- SnCr3 [Pm-3n, No. 223], lattice parameters set to Cr3Al values: SevenNet-0 (machine-learned potential) shear modulus (Hill average) 61.05 GPa, Young's modulus (Hill average) 174.8 GPa, elastic constant C11 573.8 GPa, elastic constant C12 353.0 GPa, elastic constant C44 40.14 GPa, Poisson's ratio (Hill average) 0.432